one-shot HSE06 on r2SCAN+rVV10 orbitals and geometries run on substrate-free Hf0.5Zr0.5O2 film 8 cation layers thick, cut parallel to the (-101) plane of the monoclinic P21/c crystal, Hf and Zr in alternate planes, with 1 NH3 taken up on each face per 35 Å² cell (remark: not checked against measurements; sensitive to the arrangement of H; the k-mesh can miss a band edge) finished: electron affinity from the bulk CBM, averaged over both surfaces = -0.23 eV
one-shot HSE06 on r2SCAN+rVV10 orbitals and geometries run on a free-standing (011) film of 8 cation layers cut from monoclinic (P21/c) ZrO2, with 2 H2O taken up on each face per 38 Å² cell (remark: not checked against measurements; sensitive to the arrangement of H; the k-mesh can miss a band edge) finished: electron affinity from the bulk CBM, averaged over both surfaces = 2.15 eV
HSE06 on r2SCAN+rVV10 geometries run on a free-standing (011) film of 8 cation layers cut from polar orthorhombic (Pca21) HfO2, polar axis c, in-plane lattice relaxed, with areas as cut, with 1 × (OH⁻ added on the positive face and H⁺ added on the negative face) per 37 Å² cell (remark: not checked against measurements; sensitive to the arrangement of H; the k-mesh can miss a band edge) finished: depth of the bulk conduction band minimum below the vacuum level of the positive polar face = 2.03 eV, electron affinity from the bulk CBM at the negative polar surface = 0.86 eV